First-principles data

| formula | system | functional | remark | reaction energy of the ligand's uptake [eV] |
|---|---|---|---|---|
| surface site with coordination number 5 on α-AlF₃(011̄2) | reaction Al(NMe2)2* + F* + HNMe2(g) → Al(NMe2)3* + HF(g) at a top Al atom (originally bonded to 5 F), 1.92 nm² slab cell | ωB97M-V//r²SCAN+rVV10 | not checked against measurements; a state may be metastable | 1.28 |
| chlorinated m-HfO₂(1̄11), Cl areal density 9.2 × 10¹⁴ cm⁻² | reaction Hf* + Cl* + Htfac(g) → Hf(tfac)* + HCl(g) (tfac = trifluoroacetylacetonate) at a top Hf atom (originally bonded to 4 O and 3 Cl), 1.31 nm² slab cell | HSE06-D3(BJ)//r²SCAN+rVV10 | not checked against measurements; includes the strain of a crowded layer; may include a rearrangement of the surface | -0.79 |